C on O's site with added H near the interface of amorphous SiO2 on amorphous InGaZnO4 (model 2), 1.7 Å into the amorphous SiO2 from interface 1 by HSE (remark: one site in one model; the passivant doesn't stay bonded at the defect; a nearby site is lower; a lower state of another sort isn't counted; includes a wider rearrangement of the stack; an unsure charge correction; this method missed its lab check) → (+5/+4) charge transition level above the VBM of amorphous InGaZnO₄ 1.46 eV
aluminum substituting for gallium near the interface of amorphous Al₂O₃ on amorphous InGaZnO₄, at a depth of 0.3 Å in amorphous InGaZnO₄ from interface 2, 5-fold coordinated by O by HISS (remark: one site in one model; a metastable level in HSE06; the same calculation in HSE06 missed its lab check) → (+1/0) charge transition level above the VBM of amorphous InGaZnO₄ 1.81 eV
W on Ga's site with added F near the interface of amorphous HfO2 on amorphous InGaZnO4, 2.8 Å into the amorphous InGaZnO4 from interface 1 by TASK (remark: one site in one model; the glass itself may hold the carrier; its depth differs with its charge; not checked against measurements) → (+2/+1) charge transition level above the VBM of amorphous InGaZnO₄ 2.39 eV